First-principles data

Ta(NMe2)5 adsorbed on amorphous InGaZnO4 with 6.9 OH per nm², coverage 0.86 per nm², intact by HSE06-D3//r2SCAN+rVV10 (remark: not checked against measurements; one small patch, and a learned potential made the glass; the surface is metastable, as it has a lower form; at best metastable, as a reacted form is lower in r2SCAN+rVV10) -> E$_{slab}$+ads − E$_{slab}$ − E$_{ads}$,free -1.85 eV
originally adsorbate-free Ge(100) with buckled dimer rows in p(2×2) order, with 12.5 O nm⁻² added by adsorption, removal of one surface atom as Ge(g), 1.28 nm² cell by HSE06//r2SCAN+rVV10 (remark: not checked against measurements; a rebuilt layer, which a real surface needn't reach; an upper bound) -> lowest removal energy found among the sites, with any ligands supplied by the surface 5.08 eV
α-cristobalite SiO2(101) with 4.9 single silanols per nm², band of the O-H stretch of weakly hydrogen-bonded OH bonded to Si (one mode per cell) at the reacting site before the step O-H* + SiH3(NiPr2) → O-SiH3* + HNiPr2, 1.6 nm² cell by PBEsol -> mean length of the bonds involved in the stretch 0.985 Å
diamond cubic Si, V$_{Si}$-mediated N$_{Si}$ diffusion, path: the lowest for long-range travel, charge 0 by HSE06 (remark: the same calculation in r2SCAN missed its lab check) -> pressure derivative of the migration barrier, dE_m/dP 13.6 Å³, lowest slope of migration energy vs. tensile biaxial strain in the (001) plane among hop orientations -150 meV/%, maximum ∂E$_m$/∂ε$_{biax}$ over orientations, (001) plane, tensile strain positive -80 meV/%, min. dE_m/dε over orientations (uniaxial stress ∥ [110], tensile ε > 0) -209 meV/%, maximum strain derivative of the migration barrier over orientations, uniaxial stress along [110] (tensile strain positive) 131 meV/%
polar orthorhombic (Pca21) HfO2 with La on 12.5% of the cation sites and W on 6.25% of the cation sites, stress-free, one quasi-random Hf26La4W2O64 cell, lowest unconstrained path found for polarization reversal in 32 formula units by HSE06 on r2SCAN+rVV10 geometries (remark: the saddle is unconfirmed) -> theoretical energy gap (at the transition state) 4.24 eV
reaction HCl* + O* → OH* + Cl* on Si-terminated Mo$_5$Si$_3$(110) by harmonic transition-state theory on r2SCAN+rVV10//rev-vdW-DF2 (remark: the same calculation in rev-vdW-DF2 missed its lab check on barriers) -> log10 of the forward rate coefficient in s⁻¹ per surface site at 200 °C, for unit coverages of the reactants 10.9, log10 of the forward rate coefficient in s⁻¹ per surface site at 300 °C, for unit coverages of the reactants 11.0, log10 of the forward rate coefficient in s⁻¹ per surface site at 400 °C, for unit coverages of the reactants 11.0, log10 of the backward rate constant in site⁻¹ s⁻¹ at 300 °C and unit coverages 2.1
non-crystalline In–Ga–Zn oxide with [In]:[Ga]:[Zn] = 2:2:1, O atom (bonded to 1 In, 1 Ga and 1 Zn at 1.80 to 2.08 Å), defect-free, quenched sample 4 by LAK on r2SCAN geometries (remark: such values missed their lab check; a learned potential made the glass) -> ¹⁷O quadrupolar coupling constant C_Q 4.34 MHz
GeH(GeH$_3$) → Ge(GeH$_3$) + H (gas phase) by ωB97M-V//ωB97X-D3(BJ) (remark: not checked against measurements) -> bond cleavage energy at 0 K 2.87 eV
one Mo atom on free-standing graphene with a divacancy whose 4 rim atoms are replaced by O, where it lands by r2SCAN+rVV10 (remark: this method missed its lab check) -> atom–sheet distance, measured from the sheet's mid-plane 0.39 Å
monoclinic GaAl$_7$N$_8$ (Cm), Sb at the Al position (Sb$_{Al}$), an ordered alloy, on the 4b site with 4 N neighbours at a mean 1.89 Å by HSE06 (remark: a charge may not be stable) -> zero-phonon line (ZPL) for hole capture at q = +1 3.12 eV, lattice relaxation energy for hole capture by the +1 charge state 1.12 eV, average phonon energy ⟨ħω⟩ for hole trapping at a defect of charge +1 73 meV, HR factor S, lower limit (h⁺ capture, charge state +1) 15.4, classical barrier for nonradiative hole capture in charge state +1 0.89 eV, emission peak energy for radiative hole capture in charge state +1 2.00 eV
Ga-doped wurtzite AlN with Ga on 8.33% of cation sites, stress-free, one quasi-random Al44Ga4N48 cell by r2SCAN -> cell parameter a 3.113 Å, cell length c 4.999 Å
non-crystalline In–Ga–Zn oxide with [In]:[Ga]:[Zn] = 3:1:2, O atom (neighbours Ga at 1.85 Å (which has 5 O), Zn at 1.97 Å (4 O), Zn at 2.02 Å (4 O), In at 2.25 Å (4 O); 2.87 Å from the defect) at an O vacancy (charge 0; the missing O was bonded to 2 In and 1 Ga; nearest metals In at 1.5 Å, In at 1.6 Å, Ga at 2.9 Å, Ga at 3.1 Å and In at 3.4 Å) by r2SCAN ΔSCF (remark: not checked against measurements; a learned potential made the glass; it may ionize in a larger cell; includes a lasting rearrangement of the glass) -> O 1s core-level binding energy shift relative to the O average in the defect-free film -0.13 eV
polar orthorhombic (Pca21) HfO2 with B on 6.25% of the cation sites and compensating vacancies on 1.56% of the O sites, stress-free, one quasi-random Hf30B2O63 cell, uniform polarization reversal with oxygen crossing the cation planes, through Pbcm by r2SCAN (remark: not checked against measurements) -> ferroelectric switching barrier 228.3 meV per formula unit, ΔE(reversed − initial), same dopant site occupancy 20.7 meV per formula unit, ½ΔP on switching, c-axis component 73.6 μC cm⁻²
N(CH$_3$)$_2$ loss from MoO(N(CH$_3$)$_2$)* to give MoO* + N(CH$_3$)$_2$* on molybdenum (111) by harmonic transition-state theory on rev-vdW-DF2 (remark: this method missed its lab check on barriers) -> 200 °C forward rate constant, log10(k/s⁻¹) 6.6, 300 °C forward rate constant, log10(k/s⁻¹) 7.8, 400 °C forward rate constant, log10(k/s⁻¹) 8.6, log10 of the backward rate constant in site⁻¹ s⁻¹ at 300 °C and unit coverages 9.9
cubic ScAl (Pm$\bar{3}$m), F interstitial (F$_{i}$), most stable site, F next to 2 Al and 4 Sc by r2SCAN (remark: rough, from a coarse k-mesh) -> defect relaxation volume 5.0 Å³
polar orthorhombic (Pca21) HfO2 with Sr on 3.12% of the cation sites and compensating vacancies on 1.56% of the O sites, (001) film at +3% biaxial strain, one quasi-random Hf31SrO63 cell, single domain, axis 1 the long one and 3 along the polarization as counted from fluorite by LDA (remark: not checked against measurements) -> d$_{33}$,f along the film normal -7.56 pm/V
gas-phase dissociative ionization e⁻ + InMe(OEt) → InMe + OEt⁺ (rearranged) + 2 e⁻ by r2SCAN-D4//ωB97X-D3(BJ) (remark: not checked against measurements) -> thermochemical threshold at 0 K 8.32 eV
(100)-(2×1) Si$_{0.5}$Ge$_{0.5}$ with one F on each dimer atom, etch step F2(g) → F (on a further Ge) + F (on the site's own Ge), with none of the surface's bonds parted (the first reaction of F2 near the Ge-Si dimer bond of (*Ge)2(*SiF)GeF), 1.22 nm² cell by rev-vdW-DF2//r2SCAN+rVV10 (remark: not checked against measurements; one random arrangement of the alloy) -> pre-reaction adsorption energy, negative for a bound state -0.13 eV
SiO$_2$ film on the Si(001) substrate, Si atom (bonded to 3 O at 1.62 to 1.64 Å and 1 Si at 2.57 Å; 1.3 Å from the defect's centre; 1.2 Å into the amorphous SiO2 from the interface) at an O vacancy (charge 0; 0.5 Å into the amorphous SiO2 from the interface) in a stack by r2SCAN ΔSCF on HSE06 geometries (remark: atoms' shifts narrowly missed their lab check; one small model of the interface; the frozen core made Si's shifts 12% too large in test molecules) -> Si 2p core-level shift relative to the same atom in the defect-free structure -0.91 eV
arsenic–technetium neutral-atom pair in isolation, lowest electronic state found, relative to the separate atoms by scalar-relativistic LDA (remark: not checked against measurements) -> pair potential V(r) at r = 2.2 Å -4.365 eV
dissociative electron attachment to gas-phase SnCl$_4$ yielding SnCl$_3$⁻ + Cl by B2GP-PLYP-D3(BJ)//ωB97X-D3(BJ) (remark: not checked against measurements) -> thermochemical threshold at 0 K -0.64 eV
gaseous MoCl2(CO)⁺, quartet, cation of: carbonyldichloromolybdenum by ωB97X-D3(BJ) -> E$_{ZPE}$ 0.279 eV, lowest normal-mode frequency (harmonic) 62 1/cm, highest harmonic frequency 2312 1/cm
CHCHCHCHCH adsorbed on the N/Ti-terminated TiN(100) surface by optB88-vdW//rev-vdW-DF2 (remark: the same calculation in rev-vdW-DF2 missed its lab check) -> energy of formation from CH$_4$(g) and H$_2$(g) 6.72 eV
amorphous HfO2 with 6.7 OH per nm², reaction [C4H9N]H* + HfCp(NMe2)3 → [C4H9N]Hf(C5H5)(NMe2)2* + HNMe2 (HfCp(NMe2)3 = (cyclopentadienyl)tris(dimethylamido)hafnium) at a full inhibitor layer of butylamine (bound by BuNH2 + OH* → C4H10N* + H2O; 4.2 per nm²), 1.19 nm² cell by optB88-vdW//r2SCAN+rVV10 (remark: not checked against measurements; one patch of a glass that a learned potential made) -> E(adsorbed products) − E(separated reactants) 1.20 eV, reaction energy between isolated reactants and isolated products 0.81 eV